DFT results

Compound, Space group, Case, Theory, Remark, Result
Ge1 Mg1 O6 Y2, R-3, "neutral V_Ge center, supercell of 40 atoms", SOGGA, -, total spin magnetic moment of the cell 4 Bohr magnetons; largest local spin magnetic moment μ_spin 0.375 Bohr magnetons
orthorhombic palladium disulfide, -, "sheet, 1L", r2SCAN+rVV10, -, ionization potential (IP) 5.7 eV
Hf1 Mo4 Sc1, F-43m, -, r²SCAN, -, D(E) averaged from about 0.4 eV below to about 0.4 eV above E_F 0.789 states/eV per atom
Au2 Mg1 Y1 (110), P4/mmm, 4.8 Å thick layer, WC, doubtful: it includes the strain energy of another functional's geometry, surface energy γ 0.9 J/m^2